crystal	symmetry	case	theory	result
BaBi2	Cmcm	-	BEEF-vdW	average DOS within approximately ±0.2 eV of the Fermi level 0.352 states/eV per atom; relative energy vs. the P21/m polymorph 22.01 meV atom⁻¹
LaNiCuSi2	P4/nmm	under biaxial strain of +1% in the (001) plane	DFT-PBEsol	average DOS within approximately ±0.2 eV of the Fermi level 0.409 states/eV per atom; E_strain 1.900 meV atom⁻¹; average in-plane stress (tensile positive) 1.853 GPa